Computed values

formula  symmetry  theory  incompressibility [GPa]
monoclinic Ta<sub>5</sub>Co  C2/m  MACE-MPA-0 (machine-learned potential)  202